DFT results

We ran r2SCAN+D3(BJ)-ATM on a Zn_Ga center (site 2 of 3) in orthorhombic Ba2In3Ga4Sn (space group C222) (substituted fraction x = 1/12) and found that its density of states within about 0.4 eV of the Fermi level is 0.289 states/eV per atom. We ran DFT-PBEsol on a Ga_B center in orthorhombic Pt3B (space group P2221) (substituted fraction x = 1/8) and found that its density of states within about 0.4 eV of the Fermi level is 0.499 states/eV per atom. We ran HSE12 on MgLaScIn (space group F-43m) and found that its density of states within about 0.4 eV of the Fermi level is 0.512 states/eV per atom. We ran r2SCAN+D3(BJ) on a Ga_Re center (next to 4 S and 2 Se) in orthorhombic MoReS3Se (space group Pmm2) (substituted fraction x = 1/4) and found that its density of states within about 0.4 eV of the Fermi level is 0.394 states/eV per atom.